Formula & Symmetry & Theory & G_H [GPa] & VRH Young's modulus [GPa] & Poisson's ratio (Hill) & Vickers hardness (empirical model) [GPa] & Polycrystalline longitudinal sound velocity [km s⁻¹] & Transverse acoustic velocity v_T in polycrystalline form [km s⁻¹] \\
\hline
ordered In₀.₄Ga₀.₆As₀.₄Sb₀.₆ & Imm2 & PET-MAD-S 1.6 (machine-learned potential) & 27.56 & 70.00 & 0.270 & 4.161 & 3.980 & 2.234 \\